DFT results

Task: estimate the r²SCAN result for Pd4SrZn6 [P-6m2].
Answer: Vzz(Sr) -3.83 ×10²¹ V/m², electric field gradient asymmetry η at the strontium nucleus 0.00, magnitude of the Sr quadrupole coupling constant 28.2 MHz and highest zero-field quadrupole resonance frequency of the Sr nuclei 4.70 MHz

Task: estimate the r²SCAN result for CuPdRhSe4 [Imma].
Answer: Vzz(Cu) 0.18 ×10²¹ V/m², electric field gradient asymmetry η at the copper nucleus 0.19, magnitude of the Cu quadrupole coupling constant 0.960 MHz, highest zero-field quadrupole resonance frequency of the Cu nuclei 0.483 MHz, Vzz(Rh) -3.99 ×10²¹ V/m² and electric field gradient asymmetry η at the rhodium nucleus 0.24

Q: What does r²SCAN give for BaFeIrP2 [I-4m2]?
A: The Vzz(P) is 2.15 ×10²¹ V/m² and the electric field gradient asymmetry η at the phosphorus nucleus is 0.21.

Q: What does r²SCAN give for B2FeRh3Ru2Ti2 [Pbam]?
A: The Vzz(Ru) is 2.07 ×10²¹ V/m², the electric field gradient asymmetry η at the ruthenium nucleus is 0.58, the magnitude of the Ru quadrupole coupling constant is 23.1 MHz, the highest zero-field quadrupole resonance frequency of the Ru nuclei is 6.55 MHz, the Vzz(B) is 0.37 ×10²¹ V/m² and the electric field gradient asymmetry η at the boron nucleus is 0.40.

Task: estimate the r²SCAN result for CaPdSi2 [Immm].
Answer: Vzz(Pd) -7.49 ×10²¹ V/m², electric field gradient asymmetry η at the palladium nucleus 0.66, magnitude of the Pd quadrupole coupling constant 119 MHz and highest zero-field quadrupole resonance frequency of the Pd nuclei 33.4 MHz

Task: estimate the r2SCAN+rVV10 result for C40H24CuN6O6 [P-1].
Answer: Vzz(Cu) -7.63 ×10²¹ V/m², electric field gradient asymmetry η at the copper nucleus 0.10, magnitude of the Cu quadrupole coupling constant 40.6 MHz and highest zero-field quadrupole resonance frequency of the Cu nuclei 20.3 MHz

Q: What does r²SCAN give for C2SnTeTi4 [P-6m2]?
A: The Vzz(Sn) is -31.3 ×10²¹ V/m², the electric field gradient asymmetry η at the tin nucleus is 0.00, the Vzz(C) is 0.18 ×10²¹ V/m², the electric field gradient asymmetry η at the carbon nucleus is 0.00, the Vzz(Te) is 1.57 ×10²¹ V/m² and the electric field gradient asymmetry η at the tellurium nucleus is 0.00.

Task: estimate the r2SCAN+rVV10 result for Ag2CdS4Sn [I-42m].
Answer: Vzz(Ag) -3.74 ×10²¹ V/m², electric field gradient asymmetry η at the silver nucleus 0.00, Vzz(Cd) 4.15 ×10²¹ V/m², electric field gradient asymmetry η at the cadmium nucleus 0.00, Vzz(Sn) 0.40 ×10²¹ V/m² and electric field gradient asymmetry η at the tin nucleus 0.00

Q: What does r2SCAN+rVV10 give for Cl3ITl4 [Cmmm]?
A: The Vzz(I) is 1.79 ×10²¹ V/m², the electric field gradient asymmetry η at the iodine nucleus is 0.84, the magnitude of the I quadrupole coupling constant is 29.7 MHz and the highest zero-field quadrupole resonance frequency of the I nuclei is 8.07 MHz.

Q: What does r²SCAN give for cesium azidotetrazolate (CsCN7) [P212121]?
A: The Vzz(Cs) is 6.99 ×10²¹ V/m², the electric field gradient asymmetry η at the cesium nucleus is 0.93, the magnitude of the Cs quadrupole coupling constant is 0.580 MHz, the highest zero-field quadrupole resonance frequency of the Cs nuclei is 0.113 MHz, the Vzz(C) is -1.26 ×10²¹ V/m² and the electric field gradient asymmetry η at the carbon nucleus is 0.75.

Task: estimate the r2SCAN+rVV10 result for AlInSrTe4 [P4/nbm].
Answer: Vzz(Sr) 2.23 ×10²¹ V/m², electric field gradient asymmetry η at the strontium nucleus 0.00, magnitude of the Sr quadrupole coupling constant 16.5 MHz, highest zero-field quadrupole resonance frequency of the Sr nuclei 2.74 MHz, Vzz(In) -3.42 ×10²¹ V/m² and electric field gradient asymmetry η at the indium nucleus 0.00

Task: estimate the r²SCAN result for MnO6PbTl2 [R3].
Answer: Vzz(Pb) 11.7 ×10²¹ V/m², electric field gradient asymmetry η at the lead nucleus 0.02, Vzz(Mn) -0.21 ×10²¹ V/m², electric field gradient asymmetry η at the manganese nucleus 0.25, magnitude of the Mn quadrupole coupling constant 1.69 MHz and highest zero-field quadrupole resonance frequency of the Mn nuclei 0.500 MHz

Task: estimate the r²SCAN result for AlCaCuGe2 [I-4m2].
Answer: Vzz(Ge) 9.11 ×10²¹ V/m², electric field gradient asymmetry η at the germanium nucleus 0.14, magnitude of the Ge quadrupole coupling constant 43.2 MHz and highest zero-field quadrupole resonance frequency of the Ge nuclei 7.18 MHz

Q: What does r²SCAN give for Ca2InNi4Si3 [P-4m2]?
A: The Vzz(Ca) is 1.20 ×10²¹ V/m², the electric field gradient asymmetry η at the calcium nucleus is 0.28, the magnitude of the Ca quadrupole coupling constant is 1.18 MHz, the highest zero-field quadrupole resonance frequency of the Ca nuclei is 0.252 MHz, the Vzz(In) is -6.46 ×10²¹ V/m² and the electric field gradient asymmetry η at the indium nucleus is 0.00.

Q: What does r²SCAN give for salt of tartar (K2CO3) [P21/c]?
A: The Vzz(C) is 3.09 ×10²¹ V/m² and the electric field gradient asymmetry η at the carbon nucleus is 0.03.

Task: estimate the r2SCAN+rVV10 result for CaK2Te4U [P2/m].
Answer: Vzz(Ca) 0.29 ×10²¹ V/m², electric field gradient asymmetry η at the calcium nucleus 0.37, magnitude of the Ca quadrupole coupling constant 0.290 MHz and highest zero-field quadrupole resonance frequency of the Ca nuclei 0.061 MHz

Task: estimate the r²SCAN result for CaFe2Ga [Pmma].
Answer: Vzz(Ca) -1.09 ×10²¹ V/m², electric field gradient asymmetry η at the calcium nucleus 0.92, magnitude of the Ca quadrupole coupling constant 1.08 MHz, highest zero-field quadrupole resonance frequency of the Ca nuclei 0.210 MHz, Vzz(Ga) 5.11 ×10²¹ V/m² and electric field gradient asymmetry η at the gallium nucleus 0.22

Q: What does r2SCAN+rVV10 give for CsI14MnZr6 [Cmce]?
A: The Vzz(Cs) is -1.85 ×10²¹ V/m², the electric field gradient asymmetry η at the cesium nucleus is 0.04, the magnitude of the Cs quadrupole coupling constant is 0.153 MHz, the highest zero-field quadrupole resonance frequency of the Cs nuclei is 0.033 MHz, the Vzz(Mn) is 1.06 ×10²¹ V/m² and the electric field gradient asymmetry η at the manganese nucleus is 0.09.

Q: What does r2SCAN+rVV10 give for Bi2LaZn [P4/nmm]?
A: The Vzz(La) is -1.70 ×10²¹ V/m², the electric field gradient asymmetry η at the lanthanum nucleus is 0.00, the magnitude of the La quadrupole coupling constant is 8.47 MHz, the highest zero-field quadrupole resonance frequency of the La nuclei is 1.82 MHz, the Vzz(Zn) is -1.54 ×10²¹ V/m² and the electric field gradient asymmetry η at the zinc nucleus is 0.00.

Task: estimate the r²SCAN result for Mg3Pt2RhY3 [P-62m].
Answer: Vzz(Rh) 1.98 ×10²¹ V/m² and electric field gradient asymmetry η at the rhodium nucleus 0.00

Q: What does r²SCAN give for NbRhRuTa [I-4m2]?
A: The Vzz(Rh) is 4.71 ×10²¹ V/m² and the electric field gradient asymmetry η at the rhodium nucleus is 0.00.

Q: What does r²SCAN give for LaMgY [I4mm]?
A: The Vzz(Mg) is -0.12 ×10²¹ V/m², the electric field gradient asymmetry η at the magnesium nucleus is 0.00, the magnitude of the Mg quadrupole coupling constant is 0.601 MHz and the highest zero-field quadrupole resonance frequency of the Mg nuclei is 0.180 MHz.

Q: What does r²SCAN give for TlFe2S3 [P21/m]?
A: The Vzz(Tl) is -3.40 ×10²¹ V/m², the electric field gradient asymmetry η at the thallium nucleus is 0.64, the Vzz(Fe) is 3.25 ×10²¹ V/m² and the electric field gradient asymmetry η at the iron nucleus is 0.46.

Task: estimate the r²SCAN result for BeF5Ga [C2/c].
Answer: Vzz(Be) 0.046 ×10²¹ V/m², electric field gradient asymmetry η at the beryllium nucleus 0.25, magnitude of the Be quadrupole coupling constant 0.058 MHz, highest zero-field quadrupole resonance frequency of the Be nuclei 0.029 MHz, Vzz(Ga) -1.03 ×10²¹ V/m² and electric field gradient asymmetry η at the gallium nucleus 0.69

Q: What does r²SCAN give for La6Rh3Sn [P21/m]?
A: The Vzz(Sn) is 3.21 ×10²¹ V/m² and the electric field gradient asymmetry η at the tin nucleus is 0.47.

Task: estimate the r²SCAN result for MgPt6Sb [P4/mmm].
Answer: Vzz(Mg) -0.19 ×10²¹ V/m², electric field gradient asymmetry η at the magnesium nucleus 0.00, magnitude of the Mg quadrupole coupling constant 0.890 MHz and highest zero-field quadrupole resonance frequency of the Mg nuclei 0.267 MHz

Task: estimate the r²SCAN result for AgAu6Ba2Ga [R-3m].
Answer: Vzz(Ga) 6.90 ×10²¹ V/m², electric field gradient asymmetry η at the gallium nucleus 0.00, magnitude of the Ga quadrupole coupling constant 28.5 MHz and highest zero-field quadrupole resonance frequency of the Ga nuclei 14.3 MHz

Q: What does r2SCAN+rVV10 give for KYCdSe3 [Cmcm]?
A: The Vzz(Cd) is -6.66 ×10²¹ V/m² and the electric field gradient asymmetry η at the cadmium nucleus is 0.29.

Task: estimate the r²SCAN result for wurtzite zinc monosulfide [P63mc].
Answer: Vzz(Zn) 0.035 ×10²¹ V/m², electric field gradient asymmetry η at the zinc nucleus 0.00, magnitude of the Zn quadrupole coupling constant 0.103 MHz, highest zero-field quadrupole resonance frequency of the Zn nuclei 0.031 MHz, Vzz(S) 0.30 ×10²¹ V/m² and electric field gradient asymmetry η at the sulfur nucleus 0.00

Q: What does r²SCAN give for N3S2SeY6 [C2/m]?
A: The Vzz(Se) is 4.78 ×10²¹ V/m², the electric field gradient asymmetry η at the selenium nucleus is 0.08, the Vzz(S) is 2.41 ×10²¹ V/m², the electric field gradient asymmetry η at the sulfur nucleus is 0.04, the magnitude of the S quadrupole coupling constant is 4.04 MHz and the highest zero-field quadrupole resonance frequency of the S nuclei is 2.02 MHz.

Q: What does r²SCAN give for MgMnRu2C [P4/mmm]?
A: The Vzz(Mg) is -0.73 ×10²¹ V/m², the electric field gradient asymmetry η at the magnesium nucleus is 0.01, the magnitude of the Mg quadrupole coupling constant is 3.53 MHz, the highest zero-field quadrupole resonance frequency of the Mg nuclei is 1.06 MHz, the Vzz(Mn) is -10.1 ×10²¹ V/m² and the electric field gradient asymmetry η at the manganese nucleus is 0.33.

Task: estimate the r2SCAN+U result for cesium manganate(VI) (Cs2MnO4) [Pnma].
Answer: Vzz(Mn) 9.83 ×10²¹ V/m², electric field gradient asymmetry η at the manganese nucleus 0.01, magnitude of the Mn quadrupole coupling constant 78.4 MHz and highest zero-field quadrupole resonance frequency of the Mn nuclei 23.5 MHz